Simulation summary

When SiC (silicon carbide) (R-3m, no. 166) is calculated with HSE03, the calculated minimum vertical band gap is 2.455 eV. Experimentally, SiC (3C, F-43m) has a smallest direct gap of 6.0 eV (298 K).
When Sc2GaAlO6 (P-6m2) is calculated with DFT (LDA), the V/N is 10.4 Å³ per atom.